Simulation summary

PBE+D3(BJ) gives Sb2As2Se3Te3 (Pm) (+2.4% uniaxial strain along [100], other dimensions held) (remark: doubtful: the gap is so narrow that the bands may be crossed or inverted) a calculated electronic band gap of 0.13 eV.
DFT-PBE gives AsClGaLi (I212121, No. 24) a volume of 23.6 A^3/atom.
DFT-PBE predicts that Al2Zn (P-3m1, No. 164) (-2% isotropic strain within the (0001) plane) has a cell length a of 2.769 angstrom, an average nearest-neighbor distance of 2.769 angstrom and a distance from zinc to the closest atom in its first coordination shell of 2.769 angstrom.
DFT-PBE predicts that Sn3Ge3N8 (Imm2) (remark: doubtful: it includes the strain energy of another functional's geometry) has a ΔEf of 0.24 eV atom⁻¹.